Formula & Space group & Theory & Result & experimental value \\
\hline
Ca$_{3}$SnSe$_{4}$ & Cmmm & DFT (r2SCAN) & density 4.32 g/cm³; energy above competing phases 38 meV/atom; cohesive energy 4.27 eV/atom & - \\
delta′-dititanium nitride & I4$_{1}$/amd & DFT (r2SCAN) & density 4.83 g/cm³; energy above competing phases 15 meV/atom; cohesive energy 6.15 eV/atom; states at Fermi level 0.40 per eV per atom & Ti2N (P42/mnm): density = 4.91 g/cm³ (X-ray density) \\
Sr16ZnCr7Sb8O48 & I4/m & r²SCAN+U & density 6.05 g/cm³; energy above competing phases 6 meV/atom; states at Fermi level 0.18 per eV per atom & - \\
Rh3Pd & P4/mmm & DFT (r2SCAN) & density 12.28 g/cm³; energy above competing phases 50 meV/atom; cohesive energy 5.04 eV/atom; states at Fermi level 1.44 per eV per atom & - \\